Computed values

Calculations on a 2D sheet of 1T-TaSe2 [P-3m1] (number of layers: 4) with PBE+D3(BJ) yield a density of states within about 0.2 eV of the Fermi energy of 0.504 states/eV per atom.

With PBE, we obtain for hexagonal close-packed Ir(11-20) surface (d_slab = 8.3 Å) a density of states within about 0.2 eV of the Fermi energy of 1.191 states/eV per atom.

With r²SCAN, we obtain for C54 TiSi2(001) surface (d_slab = 12.8 Å) a density of states within about 0.2 eV of the Fermi energy of 0.552 states/eV per atom.

Calculations on the (100) surface of MnP-type PtGe [Pnma] (5.7 Å film) with PBEsol (remark: doubtful) yield a density of states within about 0.2 eV of the Fermi energy of 0.572 states/eV per atom.

Calculations on trigonal Al2Cu(11-20) surface [P-3m1] (d_slab = 4.3 Å) with r²SCAN (remark: doubtful) yield a density of states within about 0.2 eV of the Fermi energy of 0.324 states/eV per atom.

Calculations on the (010) surface of LaAu [Cmcm] (11.4 Å film) with vdW-DF yield a density of states within about 0.2 eV of the Fermi energy of 1.120 states/eV per atom.

Calculations on orthorhombic MnCoB2(100) surface [Pmn2_1] (d_slab = 4.5 Å) with PBE yield a density of states within about 0.2 eV of the Fermi energy of 0.548 states/eV per atom, an electron spin polarization in an energy window around E_F of -42.19 % and a largest atomic spin magnetic moment of 2.557 μ_B.

Calculations on tetragonal Hf2ZrCN2(110) surface [I4mm] (d_slab = 6.8 Å) with r²SCAN yield a density of states within about 0.2 eV of the Fermi energy of 0.216 states/eV per atom.

Calculations on orthorhombic NiPtGeSi(100) surface [Pmn2_1] (d_slab = 7.1 Å) with PBEsol yield a density of states within about 0.2 eV of the Fermi energy of 0.420 states/eV per atom.

Calculations on orthorhombic ThPd(001) surface [Pnma] (d_slab = 5.8 Å) with r²SCAN yield a density of states within about 0.2 eV of the Fermi energy of 1.383 states/eV per atom.

With r²SCAN, we obtain for monoclinic HfTiN2(010) surface [C2/m] (d_slab = 9.3 Å) a density of states within about 0.2 eV of the Fermi energy of 0.386 states/eV per atom.

With PBEsol, we obtain for tetragonal CsAgF3 [I4/mcm] a density of states within about 0.2 eV of the Fermi energy of 0.219 states/eV per atom.

Calculations on the (110) surface of Ni2MgSn [Fm-3m] (12.9 Å film) with PBEsol yield a density of states within about 0.2 eV of the Fermi energy of 0.505 states/eV per atom.

With PBE, we obtain for orthorhombic Ba3Al2Si2(010) surface [Immm] (d_slab = 10.2 Å) a density of states within about 0.2 eV of the Fermi energy of 0.727 states/eV per atom.

With r²SCAN, we obtain for tetragonal LaCu2Ge2 [I4/mmm] a density of states within about 0.2 eV of the Fermi energy of 0.276 states/eV per atom.

With PBE, we obtain for the (100) surface of Au3In [Pmmn] (4.8 Å film) a density of states within about 0.2 eV of the Fermi energy of 0.377 states/eV per atom.

With PBE, we obtain for trigonal AuCuSn2(11-20) surface [P-3m1] (d_slab = 6.5 Å) a density of states within about 0.2 eV of the Fermi energy of 0.584 states/eV per atom.

With r²SCAN, we obtain for orthorhombic Fe3CoB2(110) surface [Fmm2] (d_slab = 3.5 Å) a density of states within about 0.2 eV of the Fermi energy of 0.530 states/eV per atom, an electron spin polarization in an energy window around E_F of -43.08 % and a largest atomic spin magnetic moment of 2.627 μ_B.

Calculations on trigonal PtCu5 [P-3m1] with r²SCAN yield a density of states within about 0.2 eV of the Fermi energy of 0.314 states/eV per atom.

With LDA, we obtain for Pt2CdSn [P-6m2] a density of states within about 0.2 eV of the Fermi energy of 0.343 states/eV per atom, a Fermi-surface average of v_F of 8.316 10⁵ m/s, a shear modulus (VRH average) of 24.12 GPa, an E_VRH of 68.56 GPa, a C11 of 149.0 GPa and a C12 of 142.7 GPa.

Calculations on the (100) surface of YCuAs2 [P4/nmm] (7.7 Å film) with LDA yield a density of states within about 0.2 eV of the Fermi energy of 0.367 states/eV per atom.

With PBEsol, we obtain for orthorhombic CoB4(010) surface [Pnnm] (d_slab = 5.3 Å) a density of states within about 0.2 eV of the Fermi energy of 0.314 states/eV per atom.

With PBE, we obtain for monoclinic Bi3Sb(010) surface [Cm] (d_slab = 4.5 Å) a density of states within about 0.2 eV of the Fermi energy of 0.323 states/eV per atom.

With r²SCAN, we obtain for tetragonal Sc2Ni2Sn(100) surface [P4/mbm] (d_slab = 7.0 Å) a density of states within about 0.2 eV of the Fermi energy of 0.637 states/eV per atom.